crystal  system  theory  length of the new Ge-Ge bond in the product (shorter of two) [Å]  length of the new Ge-Ge bond in the product (longer of two) [Å]
hydrogen-passivated germanium (110) surface outside the reaction site  reaction GeH2(g) → GeH2* (addition to dangling bonds; the Ge atom bridges the two sites) at two bonded surface atoms (bare Ge and bare Ge), 1.36 nm² surface cell  r²SCAN+rVV10  2.44  2.44
otherwise H-terminated Si(001)-(2×1)  reaction GeCl2(g) → GeCl2* (addition to dangling bonds; the Ge atom bridges the two sites) at the two atoms of one dimer (bare Ge and bare Ge), 2.36 nm² surface cell  r²SCAN+rVV10  2.43  2.43